TiPdAu2 in Pmmn, (100) surface, 7.0 Å film by PET-OMat-S (machine-learned potential) → E_surf 1.2 J m⁻²
Ta₃Au₂ in I4/mmm, (001) slab, t_film = 22.8 Å by WC (remark: doubtful: it includes the strain energy of another functional's geometry) → E_surf 2.0 J m⁻²
BaSiO3 in P212121, (001) surface, 18.7 Å film by rigid-ion Morse (force field) → E_surf 0.5 J m⁻²
SrAg₂Al₂ in I4/mmm, (100) slab, t_film = 8.7 Å by DFT-r2SCAN → E_surf 1.0 J m⁻²
Ag₂Zn₃Ga₂ in C2/m, (001) slab, t_film = 13.0 Å by GAM (remark: doubtful: it includes the strain energy of another functional's geometry) → E_surf 0.6 J m⁻²
YNi₄Ga₂Al in R3̄m, (112̄0) slab, t_film = 4.0 Å by HISS (remark: doubtful: it includes the strain energy of another functional's geometry) → E_surf 1.7 J m⁻²
Cs4KAu5 in P4/mmm, (110) surface, 5.9 Å film by PET-MAD-S 1.6+D3(BJ) (machine-learned potential) → E_surf 0.3 J m⁻²
Ti₂PdCu₂ in P4/nmm, (110) slab, t_film = 4.5 Å by PET-MAD-S 1.6 (machine-learned potential) → E_surf 1.8 J m⁻²
RuPt₂Ni₂Al₅ in P4mm, (110) slab, t_film = 8.5 Å by DFT-PBEsol → E_surf 1.7 J m⁻²
Au₄Ag in C2/m, (110) slab, t_film = 6.9 Å by DFT-PBEsol → E_surf 1.3 J m⁻²
Mo₃RuCo₂Si₃ in P3m1, (112̄0) slab, t_film = 5.9 Å by HSEsol (remark: doubtful: it includes the strain energy of another functional's geometry) → E_surf 2.6 J m⁻²
Mg2IrZn2 in C2/c, (001) surface, 6.6 Å film by BLYP (remark: doubtful: it includes the strain energy of another functional's geometry) → E_surf 1.0 J m⁻²
TaMo₁₀ in C2/m, (110) slab, t_film = 12.4 Å by DFT-r2SCAN → E_surf 3.3 J m⁻²
Y₅Bi₄Se in I4/m, (100) slab, t_film = 14.5 Å by r2SCAN+D3(BJ)-ATM+SOC (remark: doubtful: it includes the strain energy of another functional's geometry) → E_surf 0.9 J m⁻²
Sr₂P₂O₇ in C2/m, (110) slab, t_film = 17.0 Å by N12 (remark: doubtful: it includes the strain energy of another functional's geometry) → E_surf 0.5 J m⁻²
HfAlC₂ in P4/mmm, (110) slab, t_film = 9.0 Å by DFT-r2SCAN → E_surf 1.3 J m⁻²
Ag₇Cu₂ in P1̄, (100) slab, t_film = 14.4 Å by DFT-PBEsol (remark: doubtful: a label or description may not fit the structure that was computed) → E_surf 1.3 J m⁻²
InBi in P4/nmm, (100) slab, t_film = 9.8 Å by DFT-PBEsol → E_surf 0.5 J m⁻²
RhNi₄Al₅ in P4/mmm, (110) slab, t_film = 8.2 Å by r2SCAN+rVV10 (remark: doubtful: it includes the strain energy of another functional's geometry) → E_surf 2.0 J m⁻²
La₂GaTe in Cmcm, (001) slab, t_film = 17.4 Å by DFT-HSE06 (remark: doubtful: it includes the strain energy of another functional's geometry) → E_surf 0.9 J m⁻²
Hf₃Si₂ in P4/mbm, (100) slab, t_film = 10.5 Å by BEEF-vdW (remark: doubtful: it includes the strain energy of another functional's geometry) → E_surf 2.5 J m⁻²
TaW5 in C2/m, (110) surface, 9.0 Å film by r2SCAN+SOC (remark: doubtful: it includes the strain energy of another functional's geometry) → E_surf 4.0 J m⁻²
BaNi₂Si in R3̄m, (101̄0) slab, t_film = 11.6 Å by DFT-r2SCAN → E_surf 1.3 J m⁻²
LaAuS₂ in C2/m, (010) slab, t_film = 11.5 Å by r2SCAN+D3(BJ) → E_surf 0.7 J m⁻²
TiPo in P6₃/mmc, (112̄0) slab, t_film = 5.6 Å by TM (remark: doubtful: it includes the strain energy of another functional's geometry) → E_surf 0.8 J m⁻²
Nb₂Ru₃Al in P4/mmm, (110) slab, t_film = 8.7 Å by r2SCAN+SOC → E_surf 2.2 J m⁻²
Pd₅Ag in P4/mmm, (110) slab, t_film = 11.7 Å by DFT-HSE06 (remark: doubtful: it includes the strain energy of another functional's geometry) → E_surf 1.4 J m⁻²
NbW₂Ge₂Si₄ in I4mm, (110) slab, t_film = 9.2 Å by DFT-r2SCAN → E_surf 2.1 J m⁻²
Mg₂La₃Au₃Sn in Amm2, (010) slab, t_film = 19.6 Å by r2SCAN+SOC (remark: doubtful: it includes the strain energy of another functional's geometry) → E_surf 1.2 J m⁻²
Au₃Ag₂ in P4/m, (110) slab, t_film = 13.5 Å by DFT-PBEsol → E_surf 1.3 J m⁻²
SrZn2Sn2 in P21/m, (010) surface, 6.8 Å film by PET-OMAD-S (machine-learned potential) → E_surf 0.6 J m⁻²
Sn2HgBi2 in P-1, (001) surface, 17.2 Å film by optB86b-vdW (remark: doubtful: it includes the strain energy of another functional's geometry) → E_surf 0.7 J m⁻²